DFT results

Compound, Case, Method, Remark, ion-clamped dielectric constant perpendicular to c, out-of-plane optical dielectric constant (parallel to c)
wurtzite Zn0.67Mg0.33O:Ce with 4.17% cation-site substitution and 4.17% of cation sites vacant for charge compensation, "stress-free, one quasi-random Zn28Mg16Ce2O48 cell", r2SCAN, the same calculation in r2SCAN+rVV10 missed its lab check, 3.69, 3.79
wz-GaN alloyed with P at an anion fraction of 4.17%, "stress-free, Ga48P2N46 cell", HSE06, the same calculation in r2SCAN+rVV10 missed its lab check, 5.30, 5.50
wurtzite AlN with Zn on 25% of the cation sites and Hf on 25% of the cation sites, "stress-free, one quasi-random Al24Zn12Hf12N48 cell", r2SCAN+rVV10, this method missed its lab check, 5.46, 5.71
wurtzite GaN:Zr with 12.5% cation-site substitution and 4.17% of cation sites vacant for charge compensation, "stress-free, one quasi-random Ga40Zr6N48 cell", r2SCAN+rVV10, this method missed its lab check, 5.71, 5.84
wurtzite AlN alloyed with Gd at 8.33% of the cation sites, "(0001) film at -1% biaxial strain, one quasi-random Al44Gd4N48 cell", LDA, the same calculation in r2SCAN+rVV10 missed its lab check, 4.83, 5.02
wurtzite AlN with Be on 18.8% of the cation sites and compensating vacancies on 6.25% of the N sites, "stress-free, one quasi-random Al39Be9N45 cell", LDA, the same calculation in r2SCAN+rVV10 missed its lab check, 4.45, 4.68
wurtzite-type AlN with calcium substituted on 16.7% and zirconium on 16.7% of the cation sites, "stress-free, one quasi-random Al32Ca8Zr8N48 cell", r2SCAN, the same calculation in r2SCAN+rVV10 missed its lab check, 5.08, 5.23
wurtzite-type AlN with strontium substituted on 4.17% and zirconium on 4.17% of the cation sites, "stress-free, one quasi-random Al44Sr2Zr2N48 cell", HSE06, the same calculation in r2SCAN+rVV10 missed its lab check, 4.37, 4.55